DFT results

Formula  Space group  Method  Maximum TSM electromechanical coupling k² [%]  Maximum e_31,f of a clamped film [C/m2]  Maximum energy harvesting figure of merit [GPa]
Bi₁₂SnO₂₀ (bismuth tin oxide)  I23, #197  r2SCAN  9.3  1.30  4.6
CaIr₂P₂ (calcium iridium phosphide)  P3₂21, #154  r2SCAN  9.5  2.12  12.6
Mg₂InTaN₄ (magnesium indium tantalum nitride)  I4̄2m, #121  r2SCAN  1.9  0.42  2.3
WSeS  P6̄m2, #187  r2SCAN+rVV10 and r2SCAN  0.0  0.00  0
AgInAl₄Se₈ (silver indium aluminum selenide)  C2, #5  r2SCAN+rVV10 and r2SCAN  1.4  0.22  0.61
Ba₂Ag₂TeSF₂  P4mm, #99  r2SCAN  0.1  0.07  0.04
FeZr₂S₄ (iron zirconium sulfide)  Cm, #8  r2SCAN and PBEsol+U  1.7  0.56  0.87
Sr₂TaN₃ (strontium tantalum nitride)  Cmc2₁, #36  r2SCAN  14.3  1.25  12.6
sodalite-type Sr₄Al₆O₁₂Te  -  r2SCAN  1.5  0.24  0.8
MgCdSe₂ (magnesium cadmium selenide)  I4̄2d, #122  r2SCAN+rVV10 and r2SCAN  3.3  0.26  0.92
Y₃ScO₆ (yttrium scandium oxide)  Cmc2₁, #36  r2SCAN  1.9  0.54  2.2
B₄CO₄  I4̄, #82  r2SCAN  2.7  0.73  8.1
AgHg₂AlSe₄ (silver mercury aluminum selenide)  I4̄2m, #121  r2SCAN+rVV10 and r2SCAN  8.9  0.70  2.8
Ga₃AlSb₄ (gallium aluminum antimonide)  P4̄3m, #215  r2SCAN+rVV10 and r2SCAN  0.6  0.18  0.3
CuHg₂BS₄  I4̄, #82  r2SCAN  5.6  0.66  2.5
BaP₁₀ (barium phosphide)  Cmc2₁, #36  r2SCAN  2.4  0.20  0.35